Mo(110) (clean surface), surface Mo atom (bonded to 10 Mo, and to Cl and Si of the adsorbate; 0.1 Å above the adsorbate-free surface's top heavy atom; one of 5 alike) beside reacted Si2Cl6 (split into 2 × ClSi (on Mo) and 4 × Cl (on Mo)), θ = 0.89 nm⁻² / r2SCAN+rVV10 (remark: other products may be lower) / minimum bond distance r_min(Mo–Mo) 2.65 Å / d_max(Mo–Mo) 3.23 Å / length of the Mo-Cl bond to the adsorbed species 2.54 Å / length of the Mo-Si bond to the adsorbed species 2.81 Å